Relaxed structures from a DFT study of an adatom of Ge on free-standing monolayer 2H-MoSe2

They can include metastable forms and reference structures, such as a clean host or a free molecule. Learned potentials proposed many of the starting structures, and made any amorphous part.

A slab (GeMo36Se72), relaxed in HSE06:
109
Lattice="19.6876 0 0 -9.8438 17.05 0 0 0 19" pbc="T T F"
Se 0.003 1.895 6.928
Se 3.297 1.903 6.855
Se 6.568 1.894 6.883
Se 9.849 1.894 6.885
Se 13.131 1.897 6.892
Se 16.416 1.899 6.904
Se -1.645 4.728 6.908
Se 1.641 4.736 6.896
Se 4.925 4.74 6.883
Se 8.209 4.739 6.882
Se 11.489 4.738 6.89
Se 14.77 4.736 6.9
Se -3.28 7.576 6.902
Se -0.002 7.57 6.902
Se 3.281 7.581 6.887
Se 6.565 7.582 6.885
Se 9.848 7.581 6.89
Se 13.128 7.579 6.897
Se -4.922 10.42 6.901
Se -1.643 10.418 6.899
Se 1.638 10.418 6.893
Se 4.923 10.421 6.888
Se 8.208 10.422 6.892
Se 11.487 10.422 6.9
Se -6.571 13.261 6.908
Se -3.289 13.263 6.902
Se -0.002 13.259 6.893
Se 3.281 13.261 6.887
Se 6.566 13.261 6.89
Se 9.853 13.266 6.904
Se -8.201 16.104 6.928
Se -4.922 16.102 6.896
Se -1.638 16.1 6.887
Se 1.643 16.102 6.888
Se 4.924 16.105 6.89
Se 8.203 16.103 6.88
Mo 6.571 0.002 8.537
Mo 9.846 0 8.537
Mo 13.126 0.001 8.54
Mo 3.297 0.059 8.533
Mo 1.7 2.825 8.534
Mo 4.92 2.84 8.53
Mo 8.208 2.845 8.532
Mo 11.487 2.842 8.539
Mo 14.765 2.84 8.55
Mo 3.288 5.689 8.537
Mo 6.568 5.685 8.532
Mo 9.846 5.684 8.537
Mo 13.125 5.684 8.546
Mo -4.922 8.525 8.55
Mo 1.644 8.524 8.544
Mo 4.923 8.526 8.537
Mo 8.205 8.526 8.538
Mo 11.485 8.525 8.546
Mo 0 11.366 8.545
Mo 3.282 11.367 8.539
Mo 6.565 11.366 8.539
Mo 9.842 11.366 8.55
Mo -1.64 14.211 8.544
Mo 1.642 14.208 8.539
Mo 4.922 14.208 8.538
Mo 8.2 14.215 8.543
Mo 6.567 17.043 8.543
Mo 18.031 2.846 8.568
Mo -3.282 5.685 8.555
Mo -0.006 5.674 8.554
Mo -1.64 8.525 8.551
Mo -6.561 11.365 8.555
Mo -3.281 11.367 8.551
Mo -4.933 14.207 8.554
Mo 11.481 14.192 8.568
Mo 9.808 17.029 8.559
Se 0.031 1.895 10.23
Se 3.289 1.898 10.224
Se 6.568 1.9 10.183
Se 9.843 1.896 10.185
Se 13.12 1.892 10.193
Se 16.394 1.886 10.206
Se -1.648 4.746 10.212
Se 1.66 4.728 10.185
Se 4.929 4.737 10.183
Se 8.204 4.736 10.184
Se 11.482 4.735 10.191
Se 14.76 4.736 10.2
Se -3.282 7.582 10.202
Se 0.005 7.575 10.198
Se 3.287 7.579 10.191
Se 6.564 7.576 10.185
Se 9.842 7.575 10.191
Se 13.123 7.576 10.197
Se -4.919 10.416 10.202
Se -1.637 10.421 10.199
Se 1.644 10.42 10.192
Se 4.923 10.419 10.188
Se 8.199 10.416 10.193
Se 11.482 10.414 10.2
Se -6.557 13.248 10.212
Se -3.28 13.266 10.197
Se 0.003 13.263 10.192
Se 3.282 13.261 10.188
Se 6.558 13.26 10.191
Se 9.83 13.254 10.206
Se -8.187 16.128 10.23
Se -4.919 16.123 10.185
Se -1.637 16.107 10.191
Se 1.641 16.103 10.188
Se 4.919 16.099 10.191
Se 8.189 16.094 10.211
Ge 0.807 0.465 12.145

A slab (GeMo36Se72, net moment 2 μB), relaxed in HSE06:
109
Lattice="19.6876 0 0 -9.8438 17.05 0 0 0 19" pbc="T T F"
Se -0.009 1.909 6.641
Se 3.272 1.906 6.645
Se 6.554 1.909 6.641
Se 9.835 1.907 6.64
Se 13.116 1.906 6.64
Se 16.398 1.907 6.641
Se -1.648 4.749 6.642
Se 1.632 4.749 6.643
Se 4.913 4.749 6.643
Se 8.194 4.749 6.642
Se 11.475 4.748 6.64
Se 14.757 4.748 6.64
Se -3.288 7.589 6.641
Se -0.008 7.59 6.643
Se 3.272 7.59 6.644
Se 6.553 7.59 6.643
Se 9.833 7.588 6.642
Se 13.116 7.59 6.642
Se -4.925 10.426 6.635
Se -1.65 10.432 6.645
Se 1.632 10.431 6.643
Se 4.913 10.431 6.643
Se 8.195 10.432 6.645
Se 11.471 10.426 6.634
Se -3.282 13.272 6.634
Se -0.007 13.272 6.641
Se 3.273 13.272 6.642
Se 6.552 13.272 6.641
Se 9.827 13.272 6.634
Se -8.214 16.123 6.634
Se -4.928 16.122 6.634
Se -1.649 16.115 6.642
Se 1.632 16.114 6.64
Se 4.913 16.115 6.64
Se 8.195 16.115 6.642
Se -6.571 13.273 6.658
Mo -0.007 0.015 8.291
Mo 3.272 0.006 8.292
Mo 6.553 0.015 8.291
Mo 9.836 0.013 8.29
Mo 13.116 0.012 8.29
Mo 16.397 0.013 8.29
Mo 1.631 2.854 8.293
Mo 4.914 2.854 8.293
Mo 8.195 2.854 8.291
Mo 11.476 2.854 8.29
Mo 14.757 2.854 8.29
Mo 18.038 2.854 8.291
Mo -0.008 5.696 8.293
Mo 3.272 5.695 8.294
Mo 6.553 5.696 8.293
Mo 9.835 5.695 8.292
Mo 13.116 5.694 8.29
Mo 16.398 5.695 8.292
Mo -4.927 8.537 8.291
Mo -1.65 8.536 8.293
Mo 1.631 8.537 8.294
Mo 4.913 8.537 8.294
Mo 8.195 8.536 8.293
Mo 11.473 8.537 8.291
Mo 13.116 11.349 8.284
Mo -3.295 11.382 8.292
Mo -0.008 11.38 8.293
Mo 3.273 11.378 8.293
Mo 6.553 11.38 8.293
Mo 9.84 11.382 8.292
Mo -4.905 14.235 8.284
Mo -1.647 14.218 8.291
Mo 1.632 14.221 8.291
Mo 4.913 14.221 8.292
Mo 8.193 14.218 8.291
Mo 11.45 14.236 8.284
Se -0.01 1.907 9.942
Se 3.272 1.904 9.941
Se 6.555 1.907 9.942
Se 9.836 1.906 9.941
Se 13.116 1.906 9.94
Se 16.397 1.906 9.941
Se -1.65 4.748 9.942
Se 1.632 4.748 9.944
Se 4.913 4.748 9.944
Se 8.195 4.748 9.942
Se 11.476 4.747 9.941
Se 14.757 4.747 9.941
Se -3.29 7.588 9.943
Se -0.009 7.59 9.944
Se 3.272 7.59 9.944
Se 6.554 7.59 9.944
Se 9.835 7.588 9.943
Se 13.116 7.588 9.94
Se -4.931 10.427 9.946
Se -1.652 10.433 9.942
Se 1.632 10.432 9.944
Se 4.913 10.432 9.944
Se 8.197 10.433 9.941
Se 11.476 10.427 9.946
Se -6.572 13.274 9.913
Se -3.286 13.276 9.946
Se -0.007 13.274 9.942
Se 3.272 13.274 9.942
Se 6.552 13.274 9.942
Se 9.832 13.276 9.945
Se -8.216 16.116 9.946
Se -4.927 16.117 9.945
Se -1.648 16.116 9.94
Se 1.632 16.116 9.941
Se 4.913 16.116 9.941
Se 8.193 16.116 9.94
Ge -6.572 13.28 12.366

A slab (GeMo36Se72, charge -1, net moment 1 μB), relaxed in HSE06:
109
Lattice="19.6876 0 0 -9.8438 17.05 0 0 0 19" pbc="T T F"
Se 3.289 1.957 6.642
Se 9.802 13.238 6.642
Se 0.009 1.907 6.672
Se 6.558 1.915 6.682
Se 9.842 1.906 6.679
Se 13.127 1.903 6.678
Se 16.415 1.9 6.682
Se -1.638 4.748 6.678
Se 11.484 4.746 6.679
Se 14.768 4.745 6.677
Se 1.639 4.755 6.686
Se 4.921 4.765 6.68
Se 8.2 4.751 6.679
Se -3.281 7.588 6.68
Se -0.002 7.592 6.681
Se 3.276 7.595 6.681
Se 6.554 7.592 6.68
Se 9.838 7.588 6.679
Se 13.123 7.589 6.679
Se -4.923 10.428 6.68
Se -1.641 10.43 6.681
Se 1.637 10.432 6.683
Se 4.913 10.43 6.681
Se 8.187 10.42 6.68
Se 11.473 10.428 6.682
Se -6.556 13.263 6.679
Se -3.277 13.269 6.678
Se -0.001 13.271 6.681
Se 3.277 13.27 6.681
Se 6.554 13.268 6.685
Se -8.17 16.094 6.728
Se -4.912 16.111 6.679
Se -1.641 16.114 6.68
Se 1.641 16.112 6.68
Se 4.922 16.109 6.678
Se 8.205 16.103 6.671
Mo 6.569 0.018 8.327
Mo 9.846 0.011 8.328
Mo 13.127 0.01 8.328
Mo 19.663 0.024 8.319
Mo 3.342 0.125 8.319
Mo -1.629 2.855 8.326
Mo 1.65 2.855 8.33
Mo 4.912 2.877 8.33
Mo 8.203 2.859 8.328
Mo 11.486 2.851 8.327
Mo 14.767 2.851 8.326
Mo -3.28 5.691 8.328
Mo -0.004 5.701 8.331
Mo 3.281 5.706 8.332
Mo 6.561 5.703 8.331
Mo 9.842 5.694 8.328
Mo 13.126 5.692 8.327
Mo -4.922 8.532 8.328
Mo -1.641 8.536 8.331
Mo 1.637 8.539 8.333
Mo 4.914 8.539 8.333
Mo 8.194 8.531 8.33
Mo 11.478 8.532 8.328
Mo -3.278 11.377 8.33
Mo -0.002 11.377 8.332
Mo 3.276 11.378 8.333
Mo 6.551 11.37 8.332
Mo 9.817 11.372 8.329
Mo 13.121 11.367 8.327
Mo 11.416 14.108 8.319
Mo -4.907 14.209 8.33
Mo -1.639 14.215 8.33
Mo 1.64 14.218 8.331
Mo 4.913 14.218 8.33
Mo 8.205 14.208 8.33
Mo 6.565 17.048 8.326
Se -8.173 16.095 9.918
Se 0.007 1.898 9.981
Se 3.286 1.946 10.016
Se 6.56 1.914 9.975
Se 9.842 1.906 9.976
Se 13.128 1.904 9.976
Se 16.413 1.9 9.971
Se -1.64 4.745 9.979
Se 8.202 4.75 9.978
Se 11.485 4.746 9.975
Se 14.767 4.744 9.976
Se 1.638 4.751 9.977
Se 4.922 4.762 9.982
Se -3.283 7.586 9.978
Se -0.003 7.591 9.982
Se 3.276 7.594 9.984
Se 6.556 7.591 9.983
Se 9.84 7.587 9.978
Se 13.123 7.588 9.976
Se -4.926 10.428 9.977
Se -1.643 10.429 9.981
Se 1.636 10.432 9.983
Se 4.914 10.431 9.984
Se 8.19 10.421 9.982
Se 11.475 10.427 9.975
Se 9.811 13.246 10.015
Se -6.566 13.262 9.974
Se -3.279 13.269 9.983
Se -0.001 13.273 9.981
Se 3.277 13.272 9.982
Se 6.557 13.271 9.977
Se -4.916 16.12 9.974
Se -1.641 16.116 9.977
Se 1.641 16.115 9.978
Se 4.923 16.112 9.979
Se 8.212 16.11 9.981
Ge -8.321 16.178 12.358

A slab (GeMo36Se72, charge -1, net moment 3 μB), relaxed in HSE06:
109
Lattice="19.6876 0 0 -9.8438 17.05 0 0 0 19" pbc="T T F"
Se -0.003 1.901 6.639
Se 3.285 1.903 6.639
Se 6.562 1.896 6.646
Se 9.844 1.893 6.643
Se 13.126 1.894 6.643
Se 16.407 1.896 6.646
Se -1.64 4.739 6.644
Se 1.64 4.735 6.649
Se 4.922 4.739 6.644
Se 8.204 4.736 6.643
Se 11.485 4.736 6.643
Se 14.766 4.736 6.643
Se -3.28 7.579 6.645
Se 0 7.578 6.646
Se 3.281 7.578 6.646
Se 6.56 7.579 6.644
Se 9.842 7.576 6.643
Se 13.127 7.577 6.643
Se -4.921 10.417 6.645
Se -1.639 10.42 6.647
Se 1.64 10.42 6.647
Se 4.92 10.419 6.646
Se 8.201 10.417 6.644
Se 11.483 10.419 6.646
Se -6.557 13.255 6.641
Se -3.282 13.262 6.649
Se 0 13.26 6.646
Se 3.282 13.26 6.646
Se 6.563 13.262 6.649
Se 9.837 13.253 6.64
Se -4.915 16.101 6.64
Se -1.637 16.102 6.646
Se 1.641 16.102 6.646
Se 4.919 16.101 6.645
Se 8.196 16.101 6.64
Se -8.203 16.103 6.67
Mo 3.311 0.02 8.289
Mo 6.565 -0.001 8.292
Mo 9.845 0.001 8.292
Mo 13.125 0.001 8.292
Mo 19.658 0.018 8.289
Mo -1.639 2.847 8.292
Mo 1.64 2.835 8.295
Mo 4.921 2.848 8.292
Mo 8.206 2.842 8.291
Mo 11.485 2.841 8.291
Mo 14.765 2.842 8.291
Mo -3.282 5.684 8.292
Mo -0.001 5.685 8.294
Mo 3.283 5.684 8.294
Mo 6.563 5.685 8.292
Mo 9.844 5.683 8.29
Mo 13.125 5.683 8.291
Mo -4.921 8.523 8.292
Mo -1.64 8.525 8.294
Mo 1.64 8.524 8.294
Mo 4.921 8.524 8.293
Mo 8.201 8.523 8.292
Mo 11.485 8.522 8.291
Mo -6.56 11.364 8.292
Mo -3.281 11.366 8.294
Mo 0 11.367 8.295
Mo 3.281 11.367 8.294
Mo 6.562 11.365 8.294
Mo 9.839 11.363 8.292
Mo -4.924 14.211 8.294
Mo -1.639 14.207 8.294
Mo 1.641 14.207 8.294
Mo 4.92 14.208 8.294
Mo 8.206 14.211 8.294
Mo 11.483 14.173 8.29
Mo 6.56 17.048 8.292
Se -0.005 1.898 9.947
Se 3.288 1.9 9.947
Se 6.564 1.898 9.938
Se 9.845 1.895 9.939
Se 13.126 1.895 9.939
Se 16.405 1.897 9.938
Se -1.641 4.739 9.941
Se 1.64 4.735 9.94
Se 4.923 4.739 9.941
Se 8.205 4.736 9.938
Se 11.485 4.737 9.938
Se 14.765 4.735 9.939
Se -3.282 7.578 9.94
Se 0 7.577 9.942
Se 3.282 7.577 9.942
Se 6.562 7.578 9.94
Se 9.843 7.576 9.938
Se 13.126 7.576 9.939
Se -4.922 10.416 9.94
Se -1.64 10.419 9.942
Se 1.64 10.42 9.942
Se 4.921 10.418 9.942
Se 8.202 10.415 9.941
Se 11.483 10.416 9.938
Se -6.56 13.254 9.945
Se -3.282 13.263 9.94
Se 0 13.26 9.942
Se 3.282 13.261 9.942
Se 6.563 13.262 9.94
Se 9.84 13.252 9.945
Se -8.203 16.104 9.906
Se -4.916 16.104 9.946
Se -1.637 16.103 9.94
Se 1.641 16.104 9.94
Se 4.919 16.102 9.941
Se 8.198 16.105 9.946
Ge -8.208 16.123 12.361

A slab (GeMo36Se72, charge -1, net moment 1 μB), relaxed in HSE06:
109
Lattice="19.6876 0 0 -9.8438 17.05 0 0 0 19" pbc="T T F"
Se -0.008 1.945 6.64
Se -6.523 13.228 6.642
Se 3.271 1.896 6.671
Se 6.553 1.888 6.681
Se 9.841 1.892 6.676
Se 13.126 1.894 6.678
Se 16.41 1.904 6.681
Se 1.641 4.744 6.683
Se 4.918 4.736 6.677
Se 8.2 4.734 6.676
Se 11.484 4.735 6.678
Se 14.768 4.74 6.678
Se -1.641 4.753 6.678
Se -3.274 7.581 6.678
Se 0.004 7.584 6.679
Se 3.282 7.581 6.679
Se 6.561 7.576 6.679
Se 9.845 7.577 6.678
Se 13.13 7.576 6.678
Se -4.907 10.409 6.679
Se -1.633 10.419 6.679
Se 1.643 10.42 6.68
Se 4.921 10.419 6.679
Se 8.203 10.417 6.679
Se 11.495 10.417 6.681
Se -3.274 13.257 6.684
Se 0.003 13.259 6.679
Se 3.281 13.26 6.679
Se 6.557 13.257 6.676
Se 9.836 13.252 6.679
Se -8.237 16.083 6.727
Se -4.925 16.092 6.671
Se -1.642 16.098 6.677
Se 1.639 16.101 6.679
Se 4.921 16.103 6.678
Se 8.192 16.099 6.677
Mo 3.305 0.013 8.319
Mo 9.841 -0.001 8.327
Mo 13.122 0 8.327
Mo 16.399 0.007 8.325
Mo -0.061 0.113 8.317
Mo 1.63 2.844 8.328
Mo 4.909 2.844 8.325
Mo 8.2 2.839 8.325
Mo 11.482 2.84 8.325
Mo 14.765 2.848 8.326
Mo -1.632 2.865 8.327
Mo -3.281 5.692 8.329
Mo -0.001 5.695 8.33
Mo 3.285 5.689 8.329
Mo 6.561 5.68 8.327
Mo 9.842 5.681 8.326
Mo 13.126 5.683 8.327
Mo -4.914 8.52 8.329
Mo -1.634 8.528 8.331
Mo 1.644 8.527 8.33
Mo 4.921 8.525 8.329
Mo 8.202 8.521 8.327
Mo 11.49 8.521 8.326
Mo -6.538 11.361 8.328
Mo -3.271 11.359 8.331
Mo 0.004 11.367 8.331
Mo 3.281 11.366 8.33
Mo 6.558 11.365 8.329
Mo 9.847 11.356 8.326
Mo -8.136 14.099 8.319
Mo -4.925 14.197 8.329
Mo -1.633 14.207 8.329
Mo 1.64 14.207 8.329
Mo 4.919 14.204 8.329
Mo 8.186 14.198 8.328
Mo -3.285 17.037 8.325
Se -8.235 16.086 9.919
Se -0.006 1.934 10.013
Se 3.273 1.887 9.98
Se 6.555 1.889 9.97
Se 9.84 1.893 9.975
Se 13.125 1.895 9.974
Se 16.408 1.903 9.973
Se 1.642 4.741 9.976
Se 4.92 4.734 9.978
Se 8.201 4.732 9.975
Se 11.483 4.734 9.974
Se 14.766 4.738 9.977
Se -1.642 4.75 9.981
Se -3.276 7.58 9.981
Se 0.004 7.583 9.982
Se 3.283 7.58 9.98
Se 6.563 7.575 9.976
Se 9.845 7.577 9.974
Se 13.128 7.575 9.977
Se -4.909 10.41 9.981
Se -1.633 10.419 9.982
Se 1.644 10.421 9.981
Se 4.922 10.418 9.979
Se 8.206 10.417 9.975
Se 11.493 10.415 9.974
Se -6.531 13.235 10.014
Se -3.276 13.26 9.976
Se 0.003 13.261 9.981
Se 3.281 13.261 9.979
Se 6.558 13.258 9.982
Se 9.846 13.251 9.972
Se -4.932 16.099 9.98
Se -1.643 16.101 9.978
Se 1.639 16.104 9.976
Se 4.922 16.105 9.975
Se 8.197 16.11 9.972
Ge -8.098 16.18 12.36

A slab (GeMo36Se72, net moment 2 μB), relaxed in HSE06:
109
Lattice="19.6876 0 0 -9.8438 17.05 0 0 0 19" pbc="T T F"
Se -0.003 1.902 6.634
Se 3.283 1.902 6.634
Se 6.562 1.894 6.642
Se 9.844 1.894 6.641
Se 13.124 1.894 6.641
Se 16.406 1.894 6.642
Se -1.642 4.739 6.641
Se 1.64 4.735 6.645
Se 4.922 4.739 6.642
Se 8.203 4.737 6.641
Se 11.484 4.736 6.641
Se 14.765 4.737 6.641
Se -3.281 7.578 6.643
Se 0 7.578 6.644
Se 3.28 7.578 6.644
Se 6.561 7.578 6.643
Se 9.843 7.578 6.641
Se 13.125 7.578 6.641
Se -4.92 10.418 6.642
Se -1.641 10.42 6.644
Se 1.64 10.419 6.645
Se 4.921 10.42 6.644
Se 8.201 10.418 6.642
Se 11.484 10.419 6.642
Se -6.558 13.255 6.635
Se -3.282 13.261 6.645
Se -0.001 13.261 6.644
Se 3.281 13.261 6.644
Se 6.563 13.261 6.645
Se 9.838 13.255 6.634
Se -4.914 16.101 6.635
Se -1.639 16.102 6.642
Se 1.64 16.102 6.643
Se 4.919 16.102 6.641
Se 8.195 16.101 6.634
Se -8.204 16.103 6.658
Mo 3.307 0.015 8.284
Mo 9.844 0 8.292
Mo 13.124 0 8.292
Mo 19.661 0.015 8.284
Mo -1.64 2.845 8.291
Mo 1.64 2.836 8.292
Mo 4.92 2.845 8.291
Mo 8.204 2.842 8.291
Mo 11.484 2.841 8.291
Mo 14.764 2.842 8.29
Mo -3.282 5.684 8.292
Mo -0.002 5.684 8.293
Mo 3.282 5.684 8.293
Mo 6.563 5.684 8.292
Mo 9.843 5.683 8.291
Mo 13.125 5.683 8.291
Mo -4.923 8.524 8.292
Mo -1.641 8.525 8.294
Mo 1.64 8.525 8.294
Mo 4.921 8.525 8.294
Mo 8.203 8.524 8.292
Mo 11.484 8.524 8.291
Mo -6.56 11.366 8.291
Mo -3.282 11.365 8.294
Mo -0.001 11.367 8.294
Mo 3.281 11.367 8.294
Mo 6.562 11.365 8.293
Mo 9.84 11.366 8.291
Mo -4.927 14.211 8.292
Mo -1.64 14.209 8.294
Mo 1.64 14.208 8.294
Mo 4.92 14.209 8.293
Mo 8.207 14.211 8.292
Mo 11.484 14.179 8.284
Mo -3.28 17.047 8.291
Mo 6.56 17.047 8.291
Se -0.005 1.896 9.945
Se 3.285 1.896 9.946
Se 6.563 1.895 9.94
Se 9.844 1.895 9.941
Se 13.124 1.895 9.941
Se 16.405 1.895 9.94
Se -1.643 4.737 9.943
Se 1.64 4.733 9.941
Se 4.923 4.737 9.943
Se 8.203 4.736 9.941
Se 11.484 4.736 9.941
Se 14.764 4.736 9.941
Se -3.282 7.577 9.942
Se -0.001 7.577 9.944
Se 3.281 7.577 9.944
Se 6.563 7.577 9.942
Se 9.844 7.577 9.941
Se 13.124 7.577 9.941
Se -4.922 10.418 9.943
Se -1.642 10.419 9.944
Se 1.64 10.419 9.944
Se 4.922 10.42 9.944
Se 8.202 10.418 9.943
Se 11.484 10.418 9.94
Se -6.564 13.257 9.946
Se -3.284 13.263 9.942
Se -0.001 13.261 9.944
Se 3.281 13.261 9.944
Se 6.565 13.263 9.941
Se 9.844 13.257 9.946
Se -8.204 16.103 9.913
Se -4.919 16.106 9.946
Se -1.639 16.104 9.943
Se 1.64 16.104 9.942
Se 4.92 16.104 9.943
Se 8.199 16.106 9.945
Ge -8.2 16.1 12.366

A slab (GeMo36Se72, charge -2), relaxed in HSE06:
109
Lattice="19.6876 0 0 -9.8438 17.05 0 0 0 19" pbc="T T F"
Se 0.01 1.916 6.759
Se 3.273 1.921 6.779
Se 6.553 1.897 6.82
Se 9.84 1.895 6.824
Se 13.124 1.895 6.821
Se 16.414 1.901 6.816
Se -1.646 4.729 6.829
Se 1.635 4.724 6.842
Se 4.916 4.739 6.827
Se 8.198 4.743 6.828
Se 11.481 4.742 6.829
Se 14.764 4.743 6.827
Se -3.281 7.583 6.837
Se -0.002 7.575 6.837
Se 3.272 7.578 6.838
Se 6.556 7.585 6.838
Se 9.84 7.587 6.837
Se 13.123 7.587 6.837
Se -4.924 10.425 6.844
Se -1.643 10.42 6.841
Se 1.636 10.42 6.841
Se 4.916 10.423 6.841
Se 8.199 10.428 6.842
Se 11.482 10.43 6.846
Se -6.568 13.262 6.833
Se -3.287 13.262 6.84
Se -0.003 13.258 6.835
Se 3.275 13.259 6.834
Se 6.563 13.269 6.841
Se 9.842 13.265 6.831
Se -4.917 16.099 6.81
Se -1.641 16.099 6.825
Se 1.638 16.1 6.829
Se 4.919 16.102 6.824
Se 8.191 16.107 6.807
Se -8.213 16.117 6.854
Mo 3.314 0.074 8.44
Mo -1.608 2.816 8.445
Mo 6.561 0 8.466
Mo 9.84 0.001 8.474
Mo 13.123 0.003 8.473
Mo 16.403 0.008 8.463
Mo -0.042 0.09 8.452
Mo 1.637 2.779 8.467
Mo 4.902 2.837 8.463
Mo 8.199 2.845 8.47
Mo 11.483 2.843 8.473
Mo 14.761 2.847 8.466
Mo -0.013 5.681 8.482
Mo 3.284 5.683 8.482
Mo 6.559 5.686 8.478
Mo 9.839 5.687 8.479
Mo 13.122 5.688 8.479
Mo 16.4 5.685 8.478
Mo -4.923 8.527 8.489
Mo -1.64 8.526 8.489
Mo 1.634 8.526 8.49
Mo 4.914 8.528 8.488
Mo 8.199 8.529 8.487
Mo 11.482 8.528 8.488
Mo -6.56 11.377 8.494
Mo -3.28 11.369 8.49
Mo -0.003 11.369 8.489
Mo 3.276 11.37 8.489
Mo 6.555 11.372 8.489
Mo 9.837 11.378 8.492
Mo -4.935 14.211 8.482
Mo -1.639 14.21 8.482
Mo 1.637 14.208 8.483
Mo 4.91 14.212 8.481
Mo 8.216 14.215 8.479
Mo 11.48 14.171 8.486
Se 6.55 1.894 10.118
Se 9.838 1.898 10.12
Se 13.13 1.897 10.121
Se 16.42 1.899 10.119
Se -1.638 4.702 10.121
Se 1.632 4.701 10.108
Se 4.915 4.721 10.126
Se 8.197 4.734 10.125
Se 11.482 4.736 10.126
Se 14.765 4.732 10.123
Se -3.28 7.571 10.135
Se -0.004 7.566 10.138
Se 3.274 7.57 10.137
Se 6.556 7.575 10.133
Se 9.84 7.578 10.134
Se 13.123 7.577 10.136
Se -4.922 10.422 10.14
Se -1.642 10.42 10.14
Se 1.636 10.421 10.14
Se 4.916 10.423 10.138
Se 8.197 10.425 10.138
Se 11.481 10.425 10.138
Se -6.563 13.271 10.148
Se -3.288 13.273 10.131
Se -0.003 13.266 10.136
Se 3.276 13.267 10.137
Se 6.564 13.279 10.128
Se 9.838 13.271 10.149
Se -4.94 16.129 10.113
Se -1.649 16.11 10.124
Se 1.639 16.109 10.124
Se 4.928 16.115 10.123
Se 8.216 16.135 10.119
Se -8.217 16.177 10.148
Se 3.253 1.866 10.176
Se 0.079 1.801 10.283
Ge 1.262 0.248 12.241

A slab (GeMo36Se72, charge -2), relaxed in HSE06:
109
Lattice="19.6876 0 0 -9.8438 17.05 0 0 0 19" pbc="T T F"
Se -0.001 1.916 6.668
Se 3.273 1.89 6.704
Se 6.562 1.891 6.708
Se 9.845 1.891 6.708
Se 13.133 1.891 6.706
Se 16.407 1.916 6.669
Se -1.641 4.736 6.716
Se 1.636 4.741 6.709
Se 4.918 4.737 6.708
Se 8.203 4.736 6.709
Se 11.489 4.737 6.709
Se 14.77 4.74 6.711
Se -3.279 7.581 6.718
Se -0.003 7.582 6.718
Se 3.277 7.581 6.716
Se 6.56 7.581 6.708
Se 9.847 7.581 6.709
Se 13.13 7.581 6.717
Se -4.918 10.42 6.718
Se -1.641 10.42 6.723
Se 1.636 10.42 6.718
Se 4.917 10.421 6.71
Se 8.204 10.428 6.706
Se 11.49 10.421 6.711
Se -6.563 13.261 6.716
Se -3.28 13.257 6.717
Se -0.002 13.257 6.718
Se 3.282 13.261 6.716
Se 6.546 13.251 6.671
Se 9.862 13.251 6.67
Se -8.185 16.091 6.668
Se -4.92 16.097 6.708
Se -1.64 16.097 6.716
Se 1.639 16.097 6.709
Se 4.906 16.093 6.672
Se 8.202 16.102 6.703
Mo 0.051 0.029 8.304
Mo 16.358 0.033 8.307
Mo 1.625 2.839 8.347
Mo 14.782 2.839 8.349
Mo 18.046 2.818 8.346
Mo 6.558 11.381 8.349
Mo 9.849 11.382 8.349
Mo 4.941 14.218 8.347
Mo 8.205 14.15 8.308
Mo 11.464 14.22 8.346
Mo -6.573 17.038 8.347
Mo 3.29 17.039 8.349
Mo 6.561 0 8.359
Mo 9.845 0 8.36
Mo 4.921 2.841 8.353
Mo 8.203 2.839 8.356
Mo 11.486 2.841 8.354
Mo -3.281 5.688 8.363
Mo 0 5.688 8.362
Mo 3.28 5.682 8.36
Mo 6.56 5.685 8.357
Mo 9.846 5.685 8.357
Mo 13.126 5.683 8.361
Mo -4.918 8.528 8.369
Mo -1.641 8.525 8.371
Mo 1.637 8.528 8.368
Mo 4.922 8.526 8.36
Mo 8.203 8.526 8.355
Mo 11.484 8.526 8.361
Mo -6.559 11.364 8.363
Mo -3.281 11.367 8.371
Mo 0 11.367 8.371
Mo 3.277 11.364 8.363
Mo -4.918 14.206 8.362
Mo -1.641 14.204 8.368
Mo 1.636 14.206 8.363
Se -0.006 1.862 10.011
Se 3.269 1.887 9.997
Se 6.558 1.895 10.005
Se 9.848 1.895 10.006
Se 13.137 1.888 9.999
Se 16.413 1.865 10.014
Se -1.64 4.714 10.001
Se 1.636 4.725 10.007
Se 4.92 4.732 10.005
Se 8.203 4.736 10.005
Se 11.486 4.733 10.007
Se 14.771 4.726 10.008
Se -3.281 7.575 10.02
Se 0 7.575 10.019
Se 3.283 7.576 10.01
Se 6.565 7.581 10.006
Se 9.842 7.581 10.007
Se 13.123 7.577 10.011
Se -4.924 10.422 10.019
Se -1.641 10.42 10.021
Se 1.643 10.421 10.019
Se 4.929 10.429 10.008
Se 8.203 10.433 9.999
Se 11.477 10.43 10.008
Se -6.581 13.273 10.001
Se -3.284 13.263 10.019
Se 0.003 13.263 10.019
Se 3.299 13.272 10.002
Se 6.586 13.281 10.01
Se 9.821 13.283 10.013
Se -8.234 16.114 10.011
Se -4.934 16.105 10.007
Se -1.641 16.105 10.01
Se 1.652 16.104 10.008
Se 4.951 16.113 10.009
Se 8.207 16.103 10.058
Ge 8.248 16.115 12.332
